Within PBE, a (100)-oriented RuNi surface (space group C2/m) (12.5 Å thick film) (remark: doubtful: it includes the strain energy of another functional's geometry) is found to have a specific surface energy of 2.42 J m-2.
Within PBEsol, a Si_Sb center in ordered In0.5Al0.5As0.75Sb0.25 (space group R3m) (substitution level 1/4) is found to have a lattice parameter a of 4.189 angstrom, a cell parameter along the c axis of 41.73 angstrom, a mean dopant-site bond length (CN = 4) of 2.513 angstrom and an atomic volume change ΔΩ/Ω0 of -2.035 %.
Y3Ru (space group Pnma) was studied in rev-vdW-DF2, where its calculated Eg equals 0.00 eV.
Within PET-MAD-S 1.6 (machine-learned potential), ordered PbS0.5Se0.5 (space group R-3m) is found to have a formation energy from the elements of -0.69 eV atom⁻¹.